With PBEsol, we obtain for BiO₆Sr₂Ta in I4/m an electron band mass of 0.55 m0.
Calculations on Ba₄HfO₁₂Zr₃ in P4/mmm with r²SCAN yield an electron band mass of 0.53 m0.
Calculations on Br₃ClNa₄ in Pm3̄m ((001)-plane biaxial strain: +2%, cell clamped out of plane) with r²SCAN yield an electron band mass of 0.35 m0.
Calculations on In4ClBr3 in Cmmm with PBE (remark: doubtful) yield an electron band mass of 0.17 m0.
With revPBE+D3(BJ), we obtain for chalcopyrite copper aluminum sulfide in I4̄2d an electron band mass of 0.21 m0. When CuAlS2 (I-42d) is measured, the electron mass is 0.12 m_e (single crystal, exciton reflectivity analysis).
With LDA, we obtain for CdMgSe₂ in Cm (with the lattice vectors of CdMnSe₂) an electron band mass of 0.12 m0.
Calculations on NaLi2F3 in I4/mmm with PBE yield an electron band mass of 0.72 m0.
With PBEsol, we obtain for Cd₅SeTe₄ in I4̄ an electron band mass of 0.05 m0.
With RPBE, we obtain for YGaAl2O6 in Cm an electron band mass of 0.38 m0.
With PBE, we obtain for Pt₂S₇SeSn₂ in Cm an electron band mass of 0.45 m0.
Calculations on In₂LaO₆Y in P3m1 (9 GPa) with PBEsol yield an electron band mass of 0.33 m0.
Calculations on AlGa₂O₆Sc in R3 with LDA yield an electron band mass of 0.40 m0.
Calculations on CaCdC2O6 in R-3 with PBE yield an electron band mass of 0.84 m0.
With LDA, we obtain for Mn₂MoO₇Sn in Cm ((001)-plane biaxial strain: +2%, cell clamped out of plane) an electron band mass of 1.52 m0.
With PBE, we obtain for InGa2Al2P5 in R3m (+3% biaxial strain in the (11-20) plane) an electron band mass of 0.09 m0.
With PBEsol, we obtain for BrCd₂Cl₃ in P6̄m2 an electron band mass of 0.23 m0.